DFT results

Ti2FeIn, (110) film, about 8 Å thick (on the ordered crystal's own axes), with Cd for the outermost In | LDA | work function Φ 4.41 eV
(100)-oriented orthorhombic AgAlO$_2$ surface, 8.0 Å thick film | PBEsol | ionization energy 5.56 eV
Mo$_2$P$_3$ [P$\bar{6}$m2, no. 187], Se$_{P}$ (6-fold site), 1 out of 21 | r²SCAN-L | DOS within ~0.4 eV of E$_F$ 0.279 states/eV per atom
UWB4 [Cmmm], Hf substituting for U, 1 in 4 | HSE12 (remark: doubtful) | net spin magnetization integrated over the cell 5.381 μB
CaPt$_6$B$_2$ [P6/mmm, no. 191] | HSE06 | calculated band gap 0.00 eV
Ge2Bi2S2Te3 [R3m] | B3PW91 | calculated maximum gap around the Fermi energy 1.241 eV | calculated ε(lowest unoccupied) − ε(highest occupied) 1.241 eV
(11$\bar{2}$0)-oriented VO surface [R$\bar{3}$m, no. 166], 6.6 Å thick film | PBEsol (remark: doubtful) | calculated band gap 0.00 eV
Ta$_6$VC$_7$ [R$\bar{3}$m, no. 166] | MACE-MPA-0 (machine-learned potential) | K$_0$ 359 GPa
(010)-oriented ordered MoP$_{1.5}$As$_{0.5}$ surface [Cm, no. 8], 7.9 Å thick film | r2SCAN | DOS within ~0.2 eV of E$_F$ 0.697 states/eV per atom
MnO [R$\bar{3}$m, no. 166], Fe$_{Mn}$, biaxial ε$_∥$ = -3.6% on (0001), doping level 1/14 | r2SCAN | net spin magnetization integrated over the cell 1 μB | maximum site-projected spin moment 4.417 μB
(010)-oriented ScNbO$_4$ surface [C2/c, no. 15], 15.7 Å thick film | GAM (remark: doubtful: it includes the strain energy of another functional's geometry) | specific surface energy 0.74 J/m²
MnFeS3 [P21/m], (010) surface, 8.1 Å film | HSE06 (remark: doubtful: it includes the strain energy of another functional's geometry) | specific surface energy 0.78 J/m²
Ni7RuSi12 [C222] | r2SCAN | density 5.534 g/cm³ | mean distance to the closest neighbouring atom 2.293 Å | a-axis lattice constant 7.762 Å | b 7.844 Å | lattice constant c 8.368 Å | avg. distance from Ru to its 6 NNs 2.413 Å
Li2CuPS4 [Aem2] | r2SCAN | ΔH$_f$ -0.87 eV per atom
Sr$_2$CaP$_2$O$_8$ [R$\bar{3}$m, no. 166] | r2SCAN | K$_0$ 102 GPa
(001)-oriented La$_4$YSe$_5$ surface [I4/m, no. 87], 9.0 Å thick film | PBEsol | work function Φ 2.39 eV
D019 Ti3In [P63/mmc], W substituting for Ti, 1 in 18 | r2SCAN | a-axis lattice constant 5.919 Å | lattice constant c 4.754 Å | avg. dopant–NN distance (12 neighbors) 2.920 Å | atomic volume change ΔΩ/Ω$_0$ -0.651 %
GaAl$_5$P$_3$As$_3$ [Pmm2, no. 25], V$_{P}^{0}$ (site 2 of 3), relative to the pure elements, supercell of 24 atoms | r2SCAN (remark: doubtful: it includes the strain energy of another functional's geometry) | defect formation energy 4.60 eV
ordered Ti$_5$Si$_{0.5}$Ge$_{0.5}$ [C2/m, no. 12] | PET-OMAD-S (machine-learned potential) | transverse acoustic velocity v$_T$ in polycrystalline form 2.807 km/s | Debye temperature Θ$_D$ from the average sound velocity 374.3 K
Ca$_6$Si$_2$SO [C2/m, no. 12] | HSE06 | calculated band gap 1.17 eV
SrTi$_4$O$_8$ [R$\bar{3}$m, no. 166], La$_{Sr}$, 1 out of 4 | r2SCAN | a-axis lattice constant 5.895 Å | lattice constant c 17.89 Å | avg. dopant–NN distance (6 neighbors) 2.479 Å | atomic volume change ΔΩ/Ω$_0$ -0.821 %
(100)-oriented Pt$_2$PdB surface [Cmcm, no. 63], 8.4 Å thick film | MACE-MPA-0 (machine-learned potential) | specific surface energy 1.64 J/m²
Ga5AlN4As2 [Cm], neutral Ga vacancy (site 5 of 5), 36-atom cell | TM | calculated ε(lowest unoccupied) − ε(highest occupied) 0.000 eV
Ba$_2$NiF$_6$ [P$\bar{3}$m1, no. 164] | HSE06 | volume 14.5 Å3/atom